formula  system  functional  remark  core-level Mg 2p3/2 binding energy (from the vacuum level of the adsorbate-free surface, calibrated to one measured line) [eV]
bare MgO(100)  surface Mg atom (bonded to 5 O, and to Cl of the adsorbate; 0.2 Å above the adsorbate-free surface's top heavy atom) beside reacted HCl (split into Cl (on Mg) and H (on O)), coverage 0.71 per nm²  r2SCAN ΔSCF on r2SCAN+rVV10 geometries  its lab check passed, but had no case like this; its calibration, in a metal, may not carry over; other products may be lower  53.85